compound, symmetry, theory, result
CdF6Tl2Zn, Fm-3m, MS2, atomic volume 15.5 A^3/atom
AlCu4Sc, F-43m, SevenNet-0 (machine-learned potential), v_L (polycrystal) 4.797 km s⁻¹; isotropic aggregate V_S 2.110 km s⁻¹; Debye temperature from elastic constants 295.1 K
AuSn2, R-3m, MS2, density of states N(E) averaged over approximately E_F ± 0.2 eV 0.499 states/eV per atom; mean magnitude of the group velocity on the Fermi surface 9.495 10⁵ m/s
LaSTeTl, R3m, PBEsol, calculated lowest direct bandgap 1.987 eV